Computed values

Mg₂NiZnGeSi (space group #25), spin-orbit: if heavy by r2SCAN -> resistivity at 300 K of a square wire 8 nm wide in r2SCAN, with any correction for spin-orbit coupling 21.0 μΩ cm
NiAlSi (space group #216), spin-orbit: if heavy by r2SCAN -> resistivity at 300 K of a square wire 8 nm wide in r2SCAN, with any correction for spin-orbit coupling 15.6 μΩ cm, thermal conductivity of the electrons at 300 K 108 W/(m K)
NiGe (space group #194), spin-orbit: if heavy by r2SCAN -> resistivity at 300 K of a square wire 8 nm wide in r2SCAN, with any correction for spin-orbit coupling 23.0 μΩ cm
ZrNiAl₂ (space group #63), spin-orbit: if heavy by r2SCAN -> resistivity at 300 K of a square wire 8 nm wide in r2SCAN, with any correction for spin-orbit coupling 42.2 μΩ cm
Ti₇B₁₀N₂ (space group #166) by r2SCAN -> resistivity at 300 K of a square wire 8 nm wide in r2SCAN, with any correction for spin-orbit coupling 44.8 μΩ cm, Drude lifetime of the electrons at 300 K in r2SCAN, with any correction for spin-orbit coupling 23.9 fs, phonon-limited resistivity at 77 K by Ziman's formula in r2SCAN, with any correction for spin-orbit coupling 0.94 μΩ cm, plasma energy in r2SCAN, with any correction for spin-orbit coupling 3.11 eV, rise of the phonon-limited resistivity with temperature at 300 K 0.492 % per K, ratio of the highest to the lowest resistivity by direction in r2SCAN, with any correction for spin-orbit coupling 1.48
Cu3BSe4 (space group I-42m) by r2SCAN -> resistivity at 300 K of a square wire 8 nm wide in r2SCAN, with any correction for spin-orbit coupling 51.6 μΩ cm, Drude lifetime of the electrons at 300 K in r2SCAN, with any correction for spin-orbit coupling 15.7 fs, phonon-limited resistivity at 77 K by Ziman's formula 5.37 μΩ cm, plasma energy in r2SCAN, with any correction for spin-orbit coupling 3.10 eV, rise of the phonon-limited resistivity with temperature at 300 K in r2SCAN, with any correction for spin-orbit coupling 0.374 % per K, ratio of the highest to the lowest resistivity by direction in r2SCAN, with any correction for spin-orbit coupling 1.31
Ti3SiC2 (space group P63/mmc), spin-orbit: if heavy by r2SCAN -> resistivity at 300 K of a square wire 8 nm wide in r2SCAN, with any correction for spin-orbit coupling 32.6 μΩ cm
MoP (space group P-6m2) by r2SCAN -> resistivity at 300 K of a square wire 8 nm wide in r2SCAN, with any correction for spin-orbit coupling 17.2 μΩ cm, Drude lifetime of the electrons at 300 K in r2SCAN, with any correction for spin-orbit coupling 14.5 fs, phonon-limited resistivity at 77 K by Ziman's formula in r2SCAN, with any correction for spin-orbit coupling 0.96 μΩ cm, plasma energy in r2SCAN, with any correction for spin-orbit coupling 5.51 eV, rise of the phonon-limited resistivity with temperature at 300 K in r2SCAN, with any correction for spin-orbit coupling 0.411 % per K, ratio of the highest to the lowest resistivity by direction in r2SCAN, with any correction for spin-orbit coupling 1.38
Cr₂SiB₂ (space group #65), spin-orbit: if heavy by r2SCAN -> resistivity at 300 K of a square wire 8 nm wide in r2SCAN, with any correction for spin-orbit coupling 19.7 μΩ cm
Na2BaO (space group P4/nmm), spin-orbit: if heavy by r2SCAN -> resistivity at 300 K of a square wire 8 nm wide in r2SCAN, with any correction for spin-orbit coupling 24.6 μΩ cm
Ca₄Sc₃N₅ (space group #71) by r2SCAN -> resistivity at 300 K of a square wire 8 nm wide in r2SCAN, with any correction for spin-orbit coupling 31.2 μΩ cm, Drude lifetime of the electrons at 300 K in r2SCAN, with any correction for spin-orbit coupling 47.7 fs, phonon-limited resistivity at 77 K by Ziman's formula in r2SCAN, with any correction for spin-orbit coupling 2.31 μΩ cm, plasma energy in r2SCAN, with any correction for spin-orbit coupling 2.20 eV, rise of the phonon-limited resistivity with temperature at 300 K in r2SCAN, with any correction for spin-orbit coupling 0.408 % per K, ratio of the highest to the lowest resistivity by direction 27.98
K3Tc4O12 (space group P4/mmm), spin-orbit: if heavy by r2SCAN -> resistivity at 300 K of a square wire 8 nm wide in r2SCAN, with any correction for spin-orbit coupling 11.6 μΩ cm